First-principles data

HSE06+D3 predicts that Hg3PbNa2Cl12 [P2/m, monoclinic] has a calculated bandgap energy of 2.7 eV.
r²SCAN+D4 predicts that niobium dioxyfluoride [Pma2, orthorhombic] has an average volume per atom of 15 Å³ per atom.